Simulation summary

According to PET-OMat-S (machine-learned potential), GaInAsBi (Pmm2) has a softest optical mode frequency at q = 0 (negative if unstable) of 37.70 cm^-1.
At the PBEsol level, KBiF4 (Cmmm) shows a softest optical mode frequency at q = 0 (negative if unstable) of -48.44 cm^-1.
At the MACE-MPA-0 (machine-learned potential) level, Cr2MnB2 (P4/mbm) (remark: not the ground state) shows a softest optical mode frequency at q = 0 (negative if unstable) of 161.6 cm^-1.
At the LDA level, Ga3As2Sb (I-4m2) shows a softest optical mode frequency at q = 0 (negative if unstable) of 54.85 cm^-1.
According to PET-OMat-S (machine-learned potential), hexagonal tungsten carbide (+0.5% (0001) biaxial strain) has a softest optical mode frequency at q = 0 (negative if unstable) of 559.5 cm^-1.
At the r2SCAN+D3(BJ)-ATM level, ordered In0.25Ga0.25Al0.5N (I-4) (uniaxial strain ∥ [100]: +1.2%) shows a softest optical mode frequency at q = 0 (negative if unstable) of 183.0 cm^-1, a relative permittivity ε_r (electronic contribution, averaged over directions) of 5.183 and a static refractive index n(0) averaged over directions of 2.276.
At the SevenNet-0 (machine-learned potential) level, hafnium silicate (I-4m2) shows a softest optical mode frequency at q = 0 (negative if unstable) of -130.8 cm^-1.
According to PBEsol, ordered Ge0.5Si0.5O2 (Cmmm) ((001) biaxial strain, ε_∥ = +2%, ε_⊥ = 0) has a softest optical mode frequency at q = 0 (negative if unstable) of 191.6 cm^-1, a relative permittivity ε_r (electronic contribution, averaged over directions) of 3.988 and a static refractive index n(0) averaged over directions of 1.997.
At the PBE level, ordered CdS0.5Se0.5 (P3m1) (uniaxial strain ∥ [0001]: +3%) shows a softest optical mode frequency at q = 0 (negative if unstable) of 38.84 cm^-1.
According to Tersoff (force field), ordered Ge0.25Si0.75 (P3m1) (uniaxial strain ∥ [0001]: +0.8%) has a softest optical mode frequency at q = 0 (negative if unstable) of 145.9 cm^-1.
According to PBE, ZrSnS4 (Cmmm) has a softest optical mode frequency at q = 0 (negative if unstable) of -63.73 cm^-1.
According to MACE-MPA-0 (machine-learned potential), PdPtSi2 (P21/m) has a softest optical mode frequency at q = 0 (negative if unstable) of 50.46 cm^-1.